Ba(N3)2 (P21/m): calculated and measured properties

Static dielectric constant
- calculated, r²SCAN0: 6.78
- calculated, r²SCAN+D4: 6.82
- calculated, revPBE+D3: 7.97
- calculated, DFT-HSE06: 7.6
- calculated, DFT-PBE: 8.07
- calculated, DFT (LDA): 6.81
- calculated, HSE06+D3: 7.06
- calculated, B3LYP: 7.58
- calculated, r²SCAN+rVV10: 6.66
- calculated, DFT-r2SCAN: 6.9
- calculated, DFT-PBEsol: 7.39
- calculated, revPBE: 9.67
- calculated, PBE0: 7.49
- calculated, PBE+D3: 7.52
- measured: 7.7

Bulk modulus
- calculated, DFT-PBEsol: 38.93 GPa
- calculated, r²SCAN+rVV10: 42 GPa
- calculated, DFT-r2SCAN: 39 GPa
- calculated, PET-OMat-S (machine-learned potential): 33.3 GPa
- measured: 42 GPa

Formation energy
- calculated, HSE06+D3: -0.191 eV/atom
- calculated, r²SCAN+D4: -0.279 eV/atom
- calculated, r²SCAN0: -0.164 eV/atom
- calculated, RPBE: -0.04 eV/atom
- calculated, r²SCAN+SOC: -0.236 eV/atom
- calculated, DFT-HSE06: -0.104 eV/atom
- calculated, vdW-DF3-opt2: -0.298 eV/atom
- calculated, DFT-r2SCAN: -0.235 eV/atom
- calculated, r²SCAN+D3: -0.278 eV/atom
- calculated, DFT-PBE: -0.161 eV/atom
- calculated, DFT-PBEsol: -0.27 eV/atom
- calculated, PBE0: -0.108 eV/atom
- calculated, PET-OMat-S (machine-learned potential): -0.29 eV/atom
- calculated, DFT (LDA): -0.471 eV/atom
- measured: -22.3 kJ/mol, or -0.033 eV/atom (formation enthalpy, monoclinic, 298 K)
- measured: -22.2 kJ/mol, or -0.0329 eV/atom (formation enthalpy, 298 K)
- measured: -5.3 kcal/mol, or -0.0328 eV/atom (formation enthalpy)
- measured: -22 kJ/mol, or -0.0326 eV/atom (formation enthalpy)

Density
- calculated, r²SCAN+rVV10: 3.31 g/cm³
- calculated, DFT-r2SCAN: 3.23 g/cm³
- calculated, DFT-HSE06: 3.18 g/cm³
- calculated, DFT-PBEsol: 3.33 g/cm³
- measured: 3.22 g/cm³